Relaxed structures from a DFT study of AsH3 adsorbed on fluorinated rutile SnO2(110), with 4.7 terminal F and 4.7 bridging F per nm²

They can include metastable forms and reference structures, such as a clean host or a free molecule. Learned potentials proposed many of the starting structures, and made any amorphous part.

A slab (AsF24H3O84Sn48), relaxed in r2SCAN+rVV10 with the first 78 atoms held:
160
Lattice="11.7086 0 0 4.0184 10.9974 0 0 0 31" pbc="T T F"
F 2.622 1.834 5.001
F 5.241 3.667 5.001
F 7.865 5.499 5.001
F 10.487 7.33 5.001
F 13.108 9.16 5.001
F 4.019 10.996 5
F 7.162 0.92 5.77
F 9.783 2.751 5.77
F 12.404 4.586 5.769
F 3.317 6.419 5.77
F 5.939 8.251 5.77
F 8.559 10.085 5.769
Sn 11.705 0.003 6.897
Sn 2.618 1.837 6.897
Sn 5.239 3.67 6.898
Sn 7.86 5.502 6.898
Sn 10.481 7.336 6.897
Sn 13.102 9.168 6.897
O 9.626 0.186 7.003
O 4.697 1.655 7.011
O 12.247 2.019 7.004
O 7.318 3.487 7.01
O 3.159 3.853 7.006
O 9.939 5.321 7.011
O 5.781 5.686 7.006
O 12.559 7.154 7.012
O 8.402 7.519 7.005
O 3.473 8.987 7.01
O 11.023 9.352 7.005
O 6.094 10.82 7.011
Sn 5.851 0.004 7.1
Sn 8.472 1.837 7.101
Sn 11.093 3.67 7.098
Sn 13.714 5.503 7.1
Sn 4.627 7.336 7.1
Sn 7.248 9.169 7.099
O 7.161 0.921 8.353
O 9.782 2.755 8.352
O 12.402 4.587 8.352
O 3.316 6.42 8.352
O 5.937 8.254 8.352
O 8.558 10.087 8.352
O 11.704 0.006 8.982
O 2.617 1.838 8.983
O 5.239 3.671 8.984
O 7.86 5.503 8.984
O 10.481 7.336 8.983
O 13.102 9.17 8.983
Sn 1.308 0.92 10.277
Sn 3.929 2.753 10.277
Sn 6.55 4.586 10.278
Sn 9.171 6.419 10.278
Sn 11.792 8.252 10.277
Sn 14.413 10.085 10.277
O 9.217 0.771 10.363
Sn 7.162 0.921 10.416
O 5.106 1.071 10.364
O 11.839 2.604 10.364
Sn 9.783 2.753 10.415
O 7.727 2.903 10.363
O 2.751 4.437 10.364
Sn 12.404 4.586 10.414
O 10.348 4.736 10.364
O 5.373 6.27 10.362
Sn 3.317 6.42 10.415
O 12.969 6.569 10.362
O 7.994 8.103 10.363
Sn 5.938 8.252 10.415
O 3.882 8.402 10.363
O 10.614 9.936 10.362
Sn 8.559 10.085 10.415
O 6.503 10.235 10.362
O 11.706 0.004 11.594
O 2.618 1.837 11.595
O 5.239 3.671 11.595
O 7.86 5.504 11.595
O 10.482 7.336 11.595
O 13.102 9.169 11.594
O 7.161 0.92 12.455
O 9.782 2.753 12.454
O 12.405 4.588 12.453
O 3.318 6.421 12.454
O 5.938 8.252 12.455
O 8.56 10.086 12.455
Sn 11.708 0.006 13.635
Sn 2.616 1.836 13.636
Sn 5.24 3.671 13.63
Sn 7.861 5.503 13.632
Sn 10.482 7.336 13.632
Sn 13.102 9.169 13.628
O 9.651 0.153 13.691
O 4.673 1.688 13.694
O 12.27 1.988 13.682
O 7.296 3.521 13.687
O 3.184 3.818 13.692
O 9.916 5.354 13.688
O 5.805 5.653 13.688
O 12.537 7.186 13.686
O 8.426 7.485 13.689
O 3.45 9.021 13.694
O 11.046 9.318 13.687
O 6.072 10.851 13.683
Sn 5.851 0.004 13.774
Sn 8.473 1.837 13.771
Sn 11.094 3.67 13.767
Sn 13.716 5.503 13.769
Sn 4.628 7.337 13.773
Sn 7.249 9.169 13.771
O 7.164 0.92 15.068
O 9.784 2.756 15.066
O 12.402 4.587 15.065
O 3.318 6.416 15.066
O 5.941 8.253 15.069
O 8.558 10.084 15.07
O 0.006 0.015 15.702
O 2.607 1.832 15.704
O 5.246 3.674 15.694
O 7.863 5.502 15.698
O 10.481 7.333 15.698
O 13.095 9.166 15.691
Sn 3.934 2.753 16.932
Sn 9.17 6.421 16.948
Sn 11.79 8.251 16.95
Sn 14.412 10.079 16.926
O 9.243 0.74 17.045
Sn 1.306 0.925 16.986
O 5.091 1.102 17.04
O 2.774 4.404 17.044
Sn 6.552 4.588 16.951
O 12.946 6.602 17.048
O 3.858 8.426 17.034
O 11.86 2.576 17.059
Sn 9.782 2.753 17.148
O 7.707 2.937 17.058
Sn 12.405 4.59 17.146
O 10.324 4.768 17.058
O 5.399 6.237 17.052
O 8.016 8.071 17.055
O 10.638 9.9 17.052
O 6.479 10.27 17.061
Sn 7.165 0.918 17.153
Sn 3.319 6.416 17.151
Sn 5.936 8.254 17.154
Sn 8.559 10.088 17.154
F 2.658 1.846 18.286
F 5.24 3.669 18.276
F 7.864 5.503 18.285
F 10.481 7.333 18.284
F 13.105 9.168 18.273
F 15.704 10.958 18.281
F 7.174 0.92 19.054
F 9.798 2.742 19.057
F 12.408 4.599 19.051
F 3.313 6.416 19.052
F 5.923 8.261 19.054
F 8.559 10.097 19.055
As 12.198 1.848 20.745
H 11.745 3.158 21.323
H 11.104 1.011 21.359
H 1.518 1.544 21.811

A slab (AsF24H3O84Sn48), relaxed in r2SCAN+rVV10 with the first 78 atoms held:
160
Lattice="11.7086 0 0 4.0184 10.9974 0 0 0 31" pbc="T T F"
F 2.622 1.834 5.001
F 5.241 3.667 5.001
F 7.865 5.499 5.001
F 10.487 7.33 5.001
F 13.108 9.16 5.001
F 4.019 10.996 5
F 7.162 0.92 5.77
F 9.783 2.751 5.77
F 12.404 4.586 5.769
F 3.317 6.419 5.77
F 5.939 8.251 5.77
F 8.559 10.085 5.769
Sn 11.705 0.003 6.897
Sn 2.618 1.837 6.897
Sn 5.239 3.67 6.898
Sn 7.86 5.502 6.898
Sn 10.481 7.336 6.897
Sn 13.102 9.168 6.897
O 9.626 0.186 7.003
O 4.697 1.655 7.011
O 12.247 2.019 7.004
O 7.318 3.487 7.01
O 3.159 3.853 7.006
O 9.939 5.321 7.011
O 5.781 5.686 7.006
O 12.559 7.154 7.012
O 8.402 7.519 7.005
O 3.473 8.987 7.01
O 11.023 9.352 7.005
O 6.094 10.82 7.011
Sn 5.851 0.004 7.1
Sn 8.472 1.837 7.101
Sn 11.093 3.67 7.098
Sn 13.714 5.503 7.1
Sn 4.627 7.336 7.1
Sn 7.248 9.169 7.099
O 7.161 0.921 8.353
O 9.782 2.755 8.352
O 12.402 4.587 8.352
O 3.316 6.42 8.352
O 5.937 8.254 8.352
O 8.558 10.087 8.352
O 11.704 0.006 8.982
O 2.617 1.838 8.983
O 5.239 3.671 8.984
O 7.86 5.503 8.984
O 10.481 7.336 8.983
O 13.102 9.17 8.983
Sn 1.308 0.92 10.277
Sn 3.929 2.753 10.277
Sn 6.55 4.586 10.278
Sn 9.171 6.419 10.278
Sn 11.792 8.252 10.277
Sn 14.413 10.085 10.277
O 9.217 0.771 10.363
Sn 7.162 0.921 10.416
O 5.106 1.071 10.364
O 11.839 2.604 10.364
Sn 9.783 2.753 10.415
O 7.727 2.903 10.363
O 2.751 4.437 10.364
Sn 12.404 4.586 10.414
O 10.348 4.736 10.364
O 5.373 6.27 10.362
Sn 3.317 6.42 10.415
O 12.969 6.569 10.362
O 7.994 8.103 10.363
Sn 5.938 8.252 10.415
O 3.882 8.402 10.363
O 10.614 9.936 10.362
Sn 8.559 10.085 10.415
O 6.503 10.235 10.362
O 11.706 0.004 11.594
O 2.618 1.837 11.595
O 5.239 3.671 11.595
O 7.86 5.504 11.595
O 10.482 7.336 11.595
O 13.102 9.169 11.594
O 7.16 0.922 12.454
O 9.782 2.756 12.454
O 12.404 4.589 12.454
O 3.316 6.42 12.455
O 5.938 8.254 12.455
O 8.557 10.086 12.455
Sn 11.703 0.004 13.635
Sn 2.618 1.839 13.629
Sn 5.238 3.672 13.632
Sn 7.859 5.504 13.632
Sn 10.48 7.337 13.629
Sn 13.104 9.172 13.635
O 9.648 0.157 13.682
O 4.674 1.689 13.687
O 12.27 1.987 13.691
O 7.294 3.522 13.688
O 3.183 3.822 13.687
O 9.915 5.355 13.687
O 5.804 5.654 13.689
O 12.537 7.189 13.694
O 8.424 7.486 13.687
O 3.45 9.02 13.683
O 11.047 9.319 13.691
O 6.069 10.854 13.694
Sn 5.85 0.005 13.771
Sn 8.471 1.839 13.768
Sn 11.093 3.672 13.769
Sn 13.714 5.505 13.772
Sn 4.627 7.337 13.771
Sn 7.247 9.17 13.773
O 7.161 0.925 15.067
O 9.78 2.756 15.066
O 12.404 4.585 15.066
O 3.318 6.422 15.069
O 5.936 8.252 15.069
O 8.56 10.086 15.068
O 11.692 0.002 15.703
O 2.623 1.844 15.693
O 5.24 3.671 15.698
O 7.859 5.502 15.698
O 10.473 7.335 15.692
O 13.11 9.182 15.703
Sn 1.312 0.923 16.931
Sn 6.547 4.59 16.949
Sn 11.789 8.249 16.929
O 11.859 2.573 17.044
Sn 3.929 2.757 16.951
O 10.323 4.772 17.05
Sn 9.168 6.421 16.95
O 12.944 6.596 17.036
O 10.638 9.906 17.044
Sn 14.409 10.092 16.986
O 6.487 10.269 17.038
O 9.237 0.746 17.059
Sn 7.158 0.923 17.148
O 5.083 1.106 17.055
Sn 9.783 2.76 17.146
O 7.702 2.938 17.061
O 2.776 4.406 17.052
O 5.393 6.241 17.054
O 8.014 8.07 17.052
O 3.856 8.44 17.061
Sn 12.405 4.586 17.151
Sn 3.313 6.423 17.153
Sn 5.935 8.257 17.154
Sn 8.56 10.085 17.152
F 0.037 0.013 18.285
F 2.616 1.839 18.275
F 5.241 3.673 18.285
F 7.858 5.503 18.284
F 10.481 7.338 18.274
F 13.08 9.133 18.283
F 7.166 0.907 19.057
F 9.791 2.767 19.053
F 12.401 4.582 19.052
F 3.303 6.429 19.054
F 5.936 8.266 19.055
F 8.567 10.086 19.053
As 9.639 0.081 20.744
H 8.972 1.313 21.282
H 12.82 10.083 21.512
H 10.791 0.077 21.724

A slab (AsF24H3O84Sn48), relaxed in r2SCAN+rVV10 with the first 78 atoms held:
160
Lattice="11.7086 0 0 4.0184 10.9974 0 0 0 31" pbc="T T F"
F 2.622 1.834 5.001
F 5.241 3.667 5.001
F 7.865 5.499 5.001
F 10.487 7.33 5.001
F 13.108 9.16 5.001
F 4.019 10.996 5
F 7.162 0.92 5.77
F 9.783 2.751 5.77
F 12.404 4.586 5.769
F 3.317 6.419 5.77
F 5.939 8.251 5.77
F 8.559 10.085 5.769
Sn 11.705 0.003 6.897
Sn 2.618 1.837 6.897
Sn 5.239 3.67 6.898
Sn 7.86 5.502 6.898
Sn 10.481 7.336 6.897
Sn 13.102 9.168 6.897
O 9.626 0.186 7.003
O 4.697 1.655 7.011
O 12.247 2.019 7.004
O 7.318 3.487 7.01
O 3.159 3.853 7.006
O 9.939 5.321 7.011
O 5.781 5.686 7.006
O 12.559 7.154 7.012
O 8.402 7.519 7.005
O 3.473 8.987 7.01
O 11.023 9.352 7.005
O 6.094 10.82 7.011
Sn 5.851 0.004 7.1
Sn 8.472 1.837 7.101
Sn 11.093 3.67 7.098
Sn 13.714 5.503 7.1
Sn 4.627 7.336 7.1
Sn 7.248 9.169 7.099
O 7.161 0.921 8.353
O 9.782 2.755 8.352
O 12.402 4.587 8.352
O 3.316 6.42 8.352
O 5.937 8.254 8.352
O 8.558 10.087 8.352
O 11.704 0.006 8.982
O 2.617 1.838 8.983
O 5.239 3.671 8.984
O 7.86 5.503 8.984
O 10.481 7.336 8.983
O 13.102 9.17 8.983
Sn 1.308 0.92 10.277
Sn 3.929 2.753 10.277
Sn 6.55 4.586 10.278
Sn 9.171 6.419 10.278
Sn 11.792 8.252 10.277
Sn 14.413 10.085 10.277
O 9.217 0.771 10.363
Sn 7.162 0.921 10.416
O 5.106 1.071 10.364
O 11.839 2.604 10.364
Sn 9.783 2.753 10.415
O 7.727 2.903 10.363
O 2.751 4.437 10.364
Sn 12.404 4.586 10.414
O 10.348 4.736 10.364
O 5.373 6.27 10.362
Sn 3.317 6.42 10.415
O 12.969 6.569 10.362
O 7.994 8.103 10.363
Sn 5.938 8.252 10.415
O 3.882 8.402 10.363
O 10.614 9.936 10.362
Sn 8.559 10.085 10.415
O 6.503 10.235 10.362
O 11.706 0.004 11.594
O 2.618 1.837 11.595
O 5.239 3.671 11.595
O 7.86 5.504 11.595
O 10.482 7.336 11.595
O 13.102 9.169 11.594
O 7.156 0.913 12.446
O 9.805 2.764 12.455
O 12.413 4.591 12.472
O 3.316 6.423 12.473
O 5.935 8.255 12.476
O 8.538 10.072 12.465
Sn 0.001 0.005 13.625
Sn 2.621 1.839 13.634
Sn 5.24 3.671 13.633
Sn 7.86 5.504 13.634
Sn 10.481 7.333 13.637
Sn 13.098 9.166 13.624
O 9.649 0.155 13.719
O 4.678 1.685 13.717
Sn 8.483 1.843 13.705
O 12.272 1.988 13.731
O 7.299 3.516 13.71
O 3.187 3.819 13.736
O 9.917 5.351 13.732
O 5.806 5.649 13.74
O 12.535 7.186 13.736
O 8.426 7.484 13.74
O 11.041 9.318 13.713
O 6.073 10.855 13.741
Sn 9.85 10.987 13.735
Sn 11.107 3.679 13.777
Sn 13.718 5.505 13.792
Sn 4.626 7.335 13.788
O 3.445 9.024 13.752
Sn 7.243 9.165 13.803
O 7.172 0.92 15.021
O 9.768 2.738 15.079
O 12.398 4.582 15.123
O 3.315 6.419 15.112
O 5.936 8.252 15.115
O 8.579 10.098 15.122
O 11.691 0.04 15.729
O 2.635 1.838 15.735
O 5.267 3.635 15.736
O 7.878 5.469 15.736
O 10.475 7.348 15.742
O 13.057 9.195 15.727
Sn 14.421 10.06 16.919
Sn 1.319 0.926 16.967
Sn 7.158 0.922 17.005
Sn 3.929 2.768 16.989
Sn 6.541 4.599 16.98
Sn 9.164 6.423 16.981
Sn 11.791 8.243 16.995
Sn 9.782 2.763 17.119
O 2.77 4.408 17.129
O 5.393 6.243 17.117
O 12.945 6.601 17.135
O 8.015 8.077 17.134
O 3.859 8.432 17.098
O 6.481 10.273 17.129
O 9.224 0.733 17.222
O 5.126 1.119 17.207
O 11.834 2.558 17.168
O 7.7 2.906 17.208
Sn 12.407 4.589 17.203
O 10.309 4.747 17.172
Sn 3.318 6.419 17.191
Sn 5.937 8.252 17.193
O 10.668 9.94 17.216
Sn 8.553 10.084 17.21
F 2.614 1.837 18.34
F 7.86 5.492 18.344
F 10.474 7.335 18.348
F 11.674 0 18.354
F 5.246 3.681 18.351
F 13.122 9.211 18.359
F 12.358 4.537 19.122
F 3.305 6.446 19.106
F 5.914 8.286 19.108
F 8.619 10.13 19.131
F 9.681 2.618 19.171
F 7.702 1.093 19.581
H 10.353 0.441 19.715
As 9.173 0.946 20.466
H 12.669 10.815 21.31
H 9.343 2.1 21.381
